DFT-PBEsol run on α-cristobalite SiO2(101) with 4.9 single silanols per nm², band of the Si-O stretch of OH bonded to Si (mixed with the bend of OH bonded to Si; motion of the slab's own bonds; 3 modes per cell) at the reacting site before the step O-H* + SiMe2(NMe2)2 → O-SiMe(NMe2)2* + CH4, 1.6 nm² cell finished: mean length of the bonds involved in the stretch = 1.641 Å
r2SCAN+rVV10 run on Si(100)-(2×1), with one OH and one H on each dimer, and every OH on the same side of the row, band of the Si-H stretch of SiH bonded to three Si (one mode per cell) at the reacting site after the step O-H* + HfCl4 → O-HfCl3* + HCl, 1.2 nm² cell (remark: the product may have lower forms) finished: mean length of the bonds involved in the stretch = 1.488 Å, bond-projected interatomic force constant in Cartesian coordinates = 16.4 eV/Å²
rev-vdW-DF2 run on (0001)-oriented β-Si₃N₄ with 6.0 NH₂ and 6.0 NH surface species per nm², band of the Si-N stretch of NH bonded to Hf and Si (mixed with the motion of the slab's own bonds; one mode per cell) at the reacting site after the step N-H* + Hf(MeCp)2Me(OMe) → N-Hf(MeCp)2(OMe)* + CH4, 1.5 nm² cell (remark: the product may have lower forms) finished: mean length of the bonds involved in the stretch = 1.735 Å